Computed values

low quartz (O₂Si), zirconium–lithium defect pair (Zr_Si–Liᵢ), spin state with total moment 0 μB for defect charge +1 and 1 μB for defect charge 0; HISS (remark: such values missed their lab check); vertical emission energy if radiative (electron capture at charge +1) 0.83 eV; vertical photoionization energy (electron release from charge 0) 3.49 eV; vertical emission energy if radiative (hole capture at charge 0) 5.48 eV; vertical photoionization energy (hole release from charge +1) 8.14 eV